Task: estimate the r2SCAN result for RaMn2As2 (radium manganese arsenide) [I4/mmm].
Answer: density 6.62 g/cm3, decomposition energy ΔE_d (compound minus competing phases) -194 meV per atom and cohesive energy E_c 3.68 eV atom⁻¹